r2SCAN with HSE06 band edges run on CoV on amorphous ZrO2 (remark: a learned potential made the glass; doubtful) finished: p-type Schottky barrier = 3.797 eV
r2SCAN+rVV10 with HSE06 band edges run on InSe(0001) (P-6m2) on top of hexagonal CdS(10-10) finished: E_v(InSe) - E_v(CdS) = 0.27 eV, E_c(InSe) - E_c(CdS) = -0.82 eV